DFT results

When TeOF2 (P21, monoclinic) is calculated with r2SCAN meta-GGA, the bulk modulus is 21 GPa. We ran r2SCAN meta-GGA on Ca2MgAl2Si3O12 (P1) and found that its electrons per atom (filled shells, Al 3p) is 0.7, its band centre from the valence band top (filled shells, Al 3p) is -3.54 eV, its electrons per atom (filled shells, Si 3p) is 0.9, its band centre from the valence band top (filled shells, Si 3p) is -4.47 eV, its electrons per atom (filled shells, O 2p) is 5.2 and its band centre from the valence band top (filled shells, O 2p) is -2.48 eV. We ran r2SCAN+rVV10 on Rb2Li3I5 (C2/m) and found that its calculated least direct gap is 4.59 eV and its calculated band gap with spin-orbit coupling is 4.33 eV. We ran r2SCAN+rVV10 on Sr2PuBr6 (C2/m, monoclinic) and found that its sizes of spin moments (with spin-orbit coupling, Pu) is 5.34 μB and its net spin moment (with spin-orbit coupling) is 5.87 μB per formula unit. When TaNbS4 (Pm, monoclinic) is calculated with r2SCAN+rVV10, the mean Bader basin volume (Ta) is 12.6 Å³, the mean Bader basin volume (Nb) is 12.6 Å³ and the mean Bader basin volume (S) is 23.3 Å³. When NiGeS (Pca21) is calculated with HSE06 hybrid DFT, the calculated least direct gap is 0.58 eV, the calculated band gap with spin-orbit coupling is 0.37 eV and the calculated least direct gap with spin-orbit coupling is 0.56 eV. We ran r2SCAN meta-GGA on Sc3Co7Ga2 (R-3m, rhombohedral) and found that its net magnetic moment is 0.00 μB per atom. We ran r2SCAN meta-GGA on Ag2AuSn (I-4m2, tetragonal) and found that its absorption of a small sphere in water (400 to 700 nm) is 13 μm²/μm³ and its absorption of a small sphere in water (700 to 1350 nm) is 3.5 μm²/μm³. We ran r2SCAN meta-GGA on W2Cr4Al3C3 (C2/c, monoclinic) and found that its nearest neighbours (Cr–C) is 1.98 Å, its nearest neighbours (W–C) is 2.06 Å and its nearest neighbours (Cr–Al) is 2.65 Å. When CsCrO3(OH) (P21/c) is calculated with r2SCAN shifted to the HSE06 gap, the refractive index at 589 nm (at 28° from c) is 1.79, the refractive index at 589 nm (at 48° from a) is 1.89 and the refractive index at 589 nm (along b) is 1.90. We ran r2SCAN+rVV10 on C20H20N4O18Tb2 (P-1) and found that its elastic constant (C11) is 52.2 GPa, its elastic constant (C12) is 21.4 GPa, its elastic constant (C13) is 22.7 GPa, its elastic constant (C22) is 58.6 GPa, its elastic constant (C23) is 7.9 GPa and its elastic constant (C33) is 75.0 GPa. We ran HSE06 hybrid DFT on Na2AgCrBr6 (R3) and found that its calculated band gap is 2.30 eV. When KFeCl2F (P4/mmm) is calculated with r2SCAN+U, the hole mass (in the ab plane) is 4.6 m_e. When Zr6NiRu5 (Immm) is calculated with r2SCAN meta-GGA, the shear modulus is 76.1 GPa, the Young's modulus is 200 GPa, the Poisson ratio is 0.31, the density is 8.93 g/cm³, the hydrostatic bulk modulus is 180 GPa and the universal anisotropy index is 0.15. We ran r2SCAN+rVV10 on Y3SnTe2 (Immm, orthorhombic) and found that its electrons per atom (filled shells, Y 4d) is 2.1, its band centre from the Fermi level (filled shells, Y 4d) is -3.09 eV, its electrons per atom (filled shells, Sn 5s) is 1.4, its band centre from the Fermi level (filled shells, Sn 5s) is -7.67 eV, its electrons per atom (filled shells, Sn 5p) is 3.3 and its band centre from the Fermi level (filled shells, Sn 5p) is -1.97 eV. When GdMoB4 (Pbam) is calculated with r2SCAN meta-GGA, the nearest neighbours (B–B) is 1.76 Å, the nearest neighbours (Mo–B) is 2.37 Å and the nearest neighbours (Gd–B) is 2.69 Å. We ran r2SCAN meta-GGA on Tl3In(AsO4)2 (C2/m, monoclinic) and found that its electrons per atom (filled shells, O 2p) is 4.9 and its band centre from the valence band top (filled shells, O 2p) is -2.63 eV. We ran r2SCAN+rVV10 on AgPtTe4 (C2/m, monoclinic) and found that its calculated band gap with spin-orbit coupling is 0.00 eV. We ran r2SCAN+rVV10 on CuPd2F11 (Ibam, orthorhombic) and found that its mean Bader charge (Cu) is 1.47 e, its mean Bader charge (Pd) is 1.97 e and its mean Bader charge (F) is -0.49 e. When the Mössbauer hyperfine parameters of 237Np in PbSc2NpO8 (Cmmm, orthorhombic) is calculated with r2SCAN meta-GGA, the isomer shift against NpAl2 (Np) is -62 mm/s. We ran r2SCAN meta-GGA on the 121Sb Mössbauer spectrum of CdSbS2Br (C2/m) and found that its isomer shift against InSb (Sb) is -6.42 mm/s, its quadrupole coupling (Sb) is 10.27 mm/s, its field gradient Vzz (Sb) is -23.4 ×10²¹ V/m² and its field gradient's asymmetry (Sb) is 0.09. We ran r2SCAN meta-GGA on Cu2CoGeSe4 (I-4, tetragonal) and found that its volume is 21.3 Å³ per atom. We ran r2SCAN meta-GGA on NbIrGe (Pnma, orthorhombic) and found that its plasma frequency is 1.81 eV, its rms Fermi velocity is 3.22 ×10⁵ m/s, its resistivity times mean free path is 49.6 ×10⁻¹⁶ Ω m², its lowest plasma frequency is 1.52 eV, its highest plasma frequency is 1.99 eV and its resistivity times mean free path along best axis is 41.9 ×10⁻¹⁶ Ω m². We ran r2SCAN+rVV10 on Fr3TiTe3 (C2/m, monoclinic) and found that its volume is 46.4 Å³ per atom.